[ωB97M-V//r²SCAN+rVV10] a-SiO2 with a surface OH coverage of 4.1 per nm², reaction [C4H7O2]* + HfCl4 → Cl* + [C4H7O2]HfCl3 at a full inhibitor layer of butanoic acid (bound by nPrCOOH + OH* → C4H7O2* + H2O; 3.4 per nm²), 1.45 nm² cell (remark: not checked against measurements; an unconfirmed saddle; one patch of a glass that a learned potential made; the slab has a lower form): transition-state energy (relative to the separated reactants) = -0.30 eV, activation barrier (from the adsorbed state) = 1.48 eV
[transition-state theory on HSE06-D3(BJ)//r²SCAN+rVV10] a-Al2O3 with a surface OH coverage of 7.2 per nm², reaction O-H* + WCl5 → O-WCl4* + HCl at a full inhibitor layer of acetylacetone (enol) (bound by Hacac + OH* → C5H7O2* + H2O; 3.6 per nm²), 1.11 nm² cell, gas at 10 Pa (remark: not checked against measurements; a surface atom is drawn up, over an unknown barrier; an unconfirmed saddle; one patch of a glass that a learned potential made; the slab has a lower form; with estimated vibrations): Arrhenius activation energy of the reaction from the adsorbed state (400 °C) = 1.55 eV, log10 of the rate constant of the reaction from the adsorbed state in s⁻¹ (400 °C) = 0.5, log10 of the reverse rate constant in s⁻¹ (400 °C) = 2.6, log10 of the reaction probability per collision (400 °C) = -11.7
[r2SCAN] chlorine substituting for oxygen in amorphous indium gallium zinc oxide (In:Ga:Zn = 3:1:1), charge +1, as a chloride ion, with Cl bonded to In at 2.50 Å, Zn at 2.59 Å, In at 2.62 Å, Zn at 2.74 Å, In at 2.77 Å (remark: a learned potential made the glass): highest harmonic wavenumber of the defect's atoms, with the host held = 284 cm-1, Bader charge of that Cl = -0.64 e
[r2SCAN] W (Im-3m), in uniaxial strain normal to (111), lateral lattice held: true tensile stress (at 1.2% tensile strain) = 6.12 GPa, true tensile stress (at 3% tensile strain) = 14.0 GPa, true tensile stress (at 6% tensile strain) = 24.6 GPa, true tensile stress (at 9% tensile strain) = 32.9 GPa, true tensile stress (at 12% tensile strain) = 38.6 GPa, true tensile stress (at 15% tensile strain) = 43.0 GPa